Nb_2 cluster on the hydroxylated (-111) surface of monoclinic HfO2 with 2.3 nm⁻² terminal OH and 2.3 nm⁻² bridging OH, most stable isomer not lying flat on the surface | r2SCAN+rVV10 (remark: the heaped form may be barely stable, or a saddle) | smallest Nb-Nb separation within the cluster 2.11 Å | min. distance to a surface oxygen atom 2.24 Å | Bader charge transfer from the cluster to the support (positive when the cluster loses electrons) 0.38 e | net Hirshfeld spin moment of the cluster 2.1 μ_B | E_adh (vs. isolated cluster at its as-adsorbed geometry, positive if bound) 1.90 eV
a 5-atom Nb cluster on TiN(111), with a full layer of O in the places of the next N, lowest flat-lying form | r2SCAN+rVV10 (remark: an idealized termination; the flat form isn't level) | smallest Nb-Nb separation within the cluster 2.29 Å | min. distance to a surface oxygen atom 1.97 Å | Bader charge transfer from the cluster to the support (positive when the cluster loses electrons) 3.54 e | net Hirshfeld spin moment of the cluster 0.0 μ_B | E_adh (vs. isolated cluster at its as-adsorbed geometry, positive if bound) 10.32 eV